First-principles data

compound; space group; functional; result
Sr2GeO4; P21/c; HSE06; computed smallest direct gap 5.49 eV
Ba2LuTaO6; Fm-3m; HSE06; "computed smallest direct gap 5.05 eV; computed band gap with SOC 4.96 eV"